formula; case; functional; remark; core-level Te 3d binding-energy shift (relative to Te on Si's site at charge +2) [eV]; initial-state part of the Te 3d shift (relative to Te on Si's site at charge +2) [eV]; final-state (screening) part of the Te 3d shift (relative to Te on Si's site at charge +2) [eV]
Si; tin on a lattice site next to tellurium on a lattice site (Sn_{Si}–Te_{Si}), charge +2, atom: Te with 3 Si at 2.60 Å and 1 Sn at 2.83 Å, part of the defect; r2SCAN ΔSCF; "such values missed their lab check, which had only other elements; one k-point can split like atoms by about 0.3 eV"; -0.21; -0.22; 0.01